Computed values

Calculations on a neutral Zr vacancy (V_Zr) in tetragonal CoFeZr4 [I422] (24-site supercell, all Δμ = 0 relative to the elemental phases) with DFT-PBEsol yield a formation enthalpy of 2.95 eV.
With MACE-MPA-0 (machine-learned potential), we obtain for triclinic Zr2In3Tl5Te8 [P1] an E_form of -0.48 eV/atom.
With PET-OMat-S (machine-learned potential), we obtain for orthorhombic AgIrMoW [Pmma] (remark: without LO-TO splitting) a highest optical phonon frequency at Γ of 231 cm^-1.
Calculations on Sn substituting for V in Cs2AgVS4 [Fddd] (16.7% Sn) with DFT-HSE06 yield a total spin magnetic moment of the cell of 1 μB and a maximum local spin moment of 0.109 μB.
Calculations on Fe substituting for Al in L12 TiAl3 [Pm-3m] (1 in 24) with DFT-r2SCAN yield an electronic density of states near the Fermi level (within about 0.4 eV) of 0.470 states/eV per atom, a near-EF spin polarization of -4.59 % and a maximum local spin moment of 2.467 μB.
Calculations on the neutral Pb self-interstitial (Pb_i) in cubic lead chloride [Fm-3m] (supercell of 24 atoms, under lead-rich conditions) with DFT (LDA) (remark: doubtful: it includes the strain energy of another functional's geometry) yield a formation enthalpy of 1.61 eV.
Calculations on the (10-10) facet of hexagonal Pt2YGe [P6_3/mmc] (film thickness 15.0 Å) with DFT-HSE06 (remark: doubtful: it includes the strain energy of another functional's geometry) yield a surface formation energy of 1.80 J m-2.
With DFT-r2SCAN, we obtain for Na6Ca3Ge3Se2Br16 [P1] (middle pair) an energy of the pair relative to the two isolated defects of -1.093 eV.